According to PBEsol on HSE06 geometries, a Ti substitutional on Hf (Ti_Hf) in ferroelectric orthorhombic HfO2 (charge -1, spin 1/2, about C1 symmetry, nucleus: O with 3 Hf at 2.09 to 2.20 Å and 1 Ti at 2.18 Å, 2.18 Å from the atom with the most spin) (remark: the electron may be partly the host's own) has an a_iso(¹⁷O) of 2.33 MHz, an anisotropic part b of the ¹⁷O hyperfine interaction (A∥ = a_iso + 2b) of -2.42 MHz, a ¹⁷O C_Q of -1.50 MHz and a N↑ − N↓ in the atom's Voronoi cell of 0.017 electrons.